| formula | symmetry | theory | result |
|---|---|---|---|
| GdSi2 | P6/mmm | r2SCAN | ρλ product along the least favorable axis 29.1 ×10⁻¹⁶ Ω m² |
| Bi$_{3}$Te$_{4}$ | C2/m, #12 | r²SCAN+rVV10 | ρλ product along the least favorable axis 130 ×10⁻¹⁶ Ω m² |
| K$_{2}$Mg$_{5}$Sn$_{3}$ | I4/mmm, #139 | r2SCAN | ρλ product along the least favorable axis 592 ×10⁻¹⁶ Ω m² |
| Sc2ZrP | Cmcm | r2SCAN | ρλ product along the least favorable axis 105 ×10⁻¹⁶ Ω m² |
| YRuPtGe$_{2}$ | I$\bar{4}$m2, #119 | r2SCAN | ρλ product along the least favorable axis 22.6 ×10⁻¹⁶ Ω m² |
| CuSnGeTe$_{3}$ | P2$_{1}$/m, #11 | r²SCAN+rVV10 | ρλ product along the least favorable axis 38.5 ×10⁻¹⁶ Ω m² |
| BiGe$_{2}$Te$_{4}$ | Cmcm, #63 | r²SCAN+rVV10 | ρλ product along the least favorable axis 42.4 ×10⁻¹⁶ Ω m² |
| LaAu$_{2}$Ge$_{2}$ | P4/nmm, #129 | r2SCAN | ρλ product along the least favorable axis 34.0 ×10⁻¹⁶ Ω m² |
| Mg$_{2}$AgAuGa | P2$_{1}$/m, #11 | r2SCAN | ρλ product along the least favorable axis 21.5 ×10⁻¹⁶ Ω m² |
| Y$_{4}$SnPS$_{2}$ | P2/m, #10 | r2SCAN | ρλ product along the least favorable axis 25.6 ×10⁻¹⁶ Ω m² |
| Ti$_{2}$CrRu | P4/mmm, #123 | r2SCAN | ρλ product along the least favorable axis 9.84 ×10⁻¹⁶ Ω m²; spin polarisation of the current -30 % |
| ScZr$_{2}$GaC | P4/mmm, #123 | r2SCAN | ρλ product along the least favorable axis 17.8 ×10⁻¹⁶ Ω m² |